Calculated properties

| formula | system | functional | remark | initial-state O 1s binding-energy shift (relative to its element's mean in the defect-free film) [eV] | initial-state O 1s binding-energy shift (relative to the same atom without the defect) [eV] |
|---|---|---|---|---|---|
| amorphous Ga-Zn oxide (Ga:Zn = 2:1) | O atom (bonded to 3 Ga; 3.05 Å from the defect) at an O vacancy holding one H (charge +1; as H on metal; the missing O was bonded to 3 Ga; nearest metals Ga at 1.8 Å, Ga at 1.9 Å, Ga at 2.8 Å, Ga at 3.5 Å and Ga at 3.7 Å) | r2SCAN meta-GGA | not checked against measurements; a learned potential made the glass; includes a lasting rearrangement of the glass; without the cell's charged background, about 0.2 eV higher per unit of positive charge; with the core hole its sign may differ | 0.05 | 0.06 |